Crystal & Symmetry & System & Theory & Remark & Result \\
\hline
α-quartz SiO$_2$ & P3$_2$21, #154 & Sn$_{\mathrm{Si}}$-V$_{\mathrm{O}}$ complex, charge +1, spin 1/2, about C1 symmetry, nucleus: O with 2 Si at 1.62 to 1.63 Å, 3.35 Å from the atom with the most spin & DD-PBE0 on HSE06 geometries & this charge is never the stable one & isotropic part of the ¹⁷O hyperfine tensor -6.30 MHz; ¹⁷O dipolar hyperfine coupling T (A∥ = a$_{iso}$ + 2T) -1.27 MHz; ¹⁷O NQCC -5.36 MHz; site spin magnetisation (Voronoi-cell integration) 0.015 electrons \\
alpha-Al$_2$O$_3$ & R-3c, #167 & Cl$_{\mathrm{O}}$-V$_{\mathrm{Al}}$ complex, charge -1, spin 1/2, about C1 symmetry, nucleus: O with 4 Al at 1.85 to 2.08 Å, 2.31 Å from the atom with the most spin & r2SCAN on HSE06 geometries & in a test radical the isotropic part was over 25% off the all-electron value & isotropic part of the ¹⁷O hyperfine tensor -31.8 MHz; ¹⁷O dipolar hyperfine coupling T (A∥ = a$_{iso}$ + 2T) -20.6 MHz \\
monoclinic HfO$_2$ & P2$_1$/c, #14 & N$_{\mathrm{O}}$-N$_{\mathrm{O}}$ complex, charge +2, spin 1, on the O site with 3 Hf at a mean 2.08 Å and the O site with 3 Hf at a mean 2.08 Å, about C1 symmetry, nucleus: O with 4 Hf at 2.15 to 2.25 Å, 2.84 Å from the atom with the most spin & r2SCAN on HSE06 geometries & in a test radical the isotropic part was over 25% off the all-electron value & isotropic part of the ¹⁷O hyperfine tensor -3.02 MHz; ¹⁷O dipolar hyperfine coupling T (A∥ = a$_{iso}$ + 2T) -1.92 MHz \\